First-principles data

When Sr3CaCl8 in Pm-3m, cubic is calculated with rVV10, the mh* (harmonic average over directions) is 1.030 mₑ, the polycrystalline shear modulus in the Voigt-Reuss-Hill approximation is 14.07 GPa, the Hill Young's modulus EH is 37.82 GPa, the maximum zone-centre phonon frequency ω_max of the modelled cell is 219.7 cm-1, the SrCl2–CaCl2 mixing energy (Fm-3m endmembers as reference) is 4.904 meV per atom and the Poisson's ratio (Voigt–Reuss–Hill average) is 0.344.
When In2Al4P5As in P3m1, trigonal is calculated with r2SCAN, the mh* (harmonic average over directions) is 0.354 mₑ.
When Mg2NBr in R3m, rhombohedral is calculated with PBEsol, the mh* (harmonic average over directions) is 0.766 mₑ.
We ran PBEsol on ZnHgSn2O6 in R3, rhombohedral and found that its mh* (harmonic average over directions) is 1.725 mₑ, its polycrystalline shear modulus in the Voigt-Reuss-Hill approximation is 72.70 GPa, its Hill Young's modulus EH is 191.0 GPa, its elastic stiffness c11 is 300.7 GPa and its elastic stiffness c12 is 142.5 GPa.
When CsNaHgS2 in I-4m2, tetragonal is calculated with PBEsol, the mh* (harmonic average over directions) is 0.456 mₑ, the polycrystalline shear modulus in the Voigt-Reuss-Hill approximation is 12.87 GPa, the Hill Young's modulus EH is 32.74 GPa, the elastic stiffness c11 is 54.64 GPa and the elastic stiffness c12 is 12.79 GPa.
When Au2Al2STeSe2 in C2, monoclinic is calculated with MS0, the mh* (harmonic average over directions) is 0.650 mₑ.
When ScSbO4 in P2_1/c, monoclinic is calculated with WC, the mh* (harmonic average over directions) is 1.907 mₑ.
When Cd3AsClI2 in Pm, monoclinic is calculated with EV93, the mh* (harmonic average over directions) is 0.337 mₑ.
When MgCd4Te3S2 in Cm, monoclinic is calculated with PBEsol, the mh* (harmonic average over directions) is 0.242 mₑ, the maximum zone-centre phonon frequency ω_max of the modelled cell is 342.3 cm-1 and the MgCd4Te5–MgCd4S5 mixing energy (Imm2 endmembers as reference) is 33.67 meV per atom.
When Ca3SrTa2O9 in P6_3/m, hexagonal is calculated with PBEsol, the mh* (harmonic average over directions) is 2.664 mₑ, the polycrystalline shear modulus in the Voigt-Reuss-Hill approximation is 45.18 GPa, the Hill Young's modulus EH is 117.7 GPa, the elastic stiffness c11 is 191.5 GPa, the elastic stiffness c12 is 97.51 GPa and the elastic stiffness c13 is 57.01 GPa.
When Ag2ZnSiO4 in I-4 is calculated with MGGAC, the mh* (harmonic average over directions) is 2.472 mₑ.
When SrPtO3 in Cmcm, orthorhombic is calculated with HSE06 (remark: doubtful), the mh* (harmonic average over directions) is 1.874 mₑ.
We ran PBEsol on AgInSnTe4 in I-4 and found that its mh* (harmonic average over directions) is 0.113 mₑ, its polycrystalline shear modulus in the Voigt-Reuss-Hill approximation is 14.95 GPa, its Hill Young's modulus EH is 38.15 GPa, its elastic stiffness c11 is 40.40 GPa and its elastic stiffness c12 is 22.36 GPa.
We ran r2SCAN on TlAgSe in P4/nmm, tetragonal and found that its mh* (harmonic average over directions) is 0.596 mₑ.
We ran TASK on YHfSbO6 in P312, trigonal (remark: doubtful) and found that its mh* (harmonic average over directions) is 3.180 mₑ.
We ran HSE06 on KCuO in Cmcm, orthorhombic (remark: doubtful) and found that its mh* (harmonic average over directions) is 0.999 mₑ.
We ran r2SCAN on Cs2Li2Cd2Se3S in C2, monoclinic and found that its mh* (harmonic average over directions) is 0.774 mₑ.
When BeZnTe2 in Pmn2_1, orthorhombic is calculated with WC, the mh* (harmonic average over directions) is 0.281 mₑ.
When CaMnBrCl5 in P1, triclinic is calculated with rVV10, the mh* (harmonic average over directions) is 1.731 mₑ, the polycrystalline shear modulus in the Voigt-Reuss-Hill approximation is 5.68 GPa, the Hill Young's modulus EH is 15.23 GPa, the maximum zone-centre phonon frequency ω_max of the modelled cell is 324.6 cm-1, the maximum local spin moment is 2.819 μB and the CaMnCl6–CaMnBr6 mixing energy (C2 endmembers as reference) is -2.050 meV per atom.
When SnCdSeTe in P6_3mc, hexagonal is calculated with MS1, the mh* (harmonic average over directions) is 0.302 mₑ.
When KCl2F in P4/mmm, tetragonal is calculated with TASK (remark: doubtful), the mh* (harmonic average over directions) is 2.185 mₑ.
When Sr3La2O5Te in P4/mmm, tetragonal is calculated with PBEsol, the mh* (harmonic average over directions) is 0.773 mₑ, the elastic stiffness c11 is 74.65 GPa, the elastic stiffness c12 is 77.16 GPa, the elastic stiffness c13 is 47.86 GPa and the elastic stiffness c33 is 91.03 GPa.
We ran r2SCAN on Na4Be4As3P in I4mm, tetragonal and found that its mh* (harmonic average over directions) is 0.327 mₑ, its maximum zone-centre phonon frequency ω_max of the modelled cell is 559.2 cm-1 and its NaBeP–NaBeAs mixing energy (P4/nmm endmembers as reference) is 1.549 meV per atom.
We ran OFR2 on Lu2Si2O7 (lutetium pyrosilicate) in Fd-3m, cubic and found that its mh* (harmonic average over directions) is 1.353 mₑ.
We ran r²SCAN+rVV10 on BaCa3Te4 in Cmmm and found that its mh* (harmonic average over directions) is 0.360 mₑ.
When V2CdCl6 in C2/m, monoclinic is calculated with SOGGA (remark: not the ground state; doubtful), the mh* (harmonic average over directions) is 4.901 mₑ.
When CsAgO2 in C2/c is calculated with PBEsol (remark: doubtful), the mh* (harmonic average over directions) is 2.824 mₑ.
We ran MS-B86bl on Cu3VS3Te in R3m, rhombohedral and found that its mh* (harmonic average over directions) is 0.594 mₑ.
When SrSnV2O8 in P-3m1, trigonal is calculated with LDA+U (remark: doubtful), the mh* (harmonic average over directions) is 1.937 mₑ.
When MgZn4SeTe4 in Imm2 is calculated with PBEsol+U, the mh* (harmonic average over directions) is 0.256 mₑ.
When BaPdO3 in P6_322, hexagonal is calculated with r2SCAN, the mh* (harmonic average over directions) is 2.235 mₑ.
When Na2InSbBr6 in R3 is calculated with r2SCAN, the mh* (harmonic average over directions) is 0.577 mₑ and the maximum zone-centre phonon frequency ω_max of the modelled cell is 170.8 cm-1.